crystal; space group; system; functional; remark; E_f [eV]
In5GaAs5Sb; P3m1; neutral Ga vacancy, 48-atom cell, from the pure elements; WC; doubtful: it includes the strain energy of another functional's geometry; 2.81
Cu2InGaO4; P-3m1; neutral O interstitial, 32-atom cell, from the pure elements; LDA; doubtful: it includes the strain energy of another functional's geometry; -0.72
ordered Ge₀.₄Si₀.₆C; R3m; neutral silicon vacancy defect (v_Si) (site 1 of 3), 40-atom cell, chemical potentials of the pure elements; LDA; doubtful: it includes the strain energy of another functional's geometry; 6.12
TiNbC₂; R-3m; neutral titanium antisite on the niobium site (Ti_Nb), 28-atom cell, chemical potentials of the pure elements; MACE-MPA-0 (machine-learned potential); -; -0.67
willemite-II silicon nitride; -; neutral nitrogen vacancy defect (v_N), Si-rich limit, 28-atom supercell; PBEsol; doubtful: it includes the strain energy of another functional's geometry; 3.40
TiTaWN₃; P3m1; neutral nitrogen vacancy defect (v_N) (next to 3 Ta and 3 W), 24-atom cell, chemical potentials of the pure elements; LDA; doubtful: it includes the strain energy of another functional's geometry; 4.45
RuPd₂NiGe₂; P-4m2; neutral ruthenium antisite on the nickel site (Ru_Ni), 24-atom cell, chemical potentials of the pure elements; LDA; doubtful: it includes the strain energy of another functional's geometry; 1.34
CuAu-ordered GaP₀.₅As₀.₅; -; neutral gallium antisite on the arsenic site (Ga_As), 32-atom cell, chemical potentials of the pure elements; PBE; doubtful: it includes the strain energy of another functional's geometry; 2.28